| Compound | Space group | Case | Functional | Remark | Highest zone-center phonon frequency [cm⁻¹] |
|---|---|---|---|---|---|
| Pb2O3 | P21/c | at 8 GPa | DFT (PBEsol) | without LO-TO splitting | 593 |